Computed values

| crystal | space group | theory | remark | highest phonon wavenumber at q = 0 (without LO–TO splitting) [cm^-1] |
|---|---|---|---|---|
| MgCd₄ZnS₆ | P3m1, no. 156 | r²SCAN | without LO-TO splitting | 379 |